Simulation summary

ferroelectric orthorhombic HfO2, aluminum at the hafnium position complexed with fluorine at the oxygen position (AlHf–FO), charge +1, spin 1/2, on the O site with 3 Hf at a mean 2.10 Å, about C1 symmetry, nucleus: Hf with 7 O at 2.08 to 2.24 Å, 3.6 Å from the atom with the most spin by r2SCAN on HSE06 geometries (remark: a lower, rearranged state exists; the electron may be partly the host's own; the isotropic part lacks core polarization) => Hf-177 isotropic HFCC -10.9 MHz, dipolar ¹⁷⁷Hf hyperfine coupling constant T (A∥ = a_iso + 2T) 0.26 MHz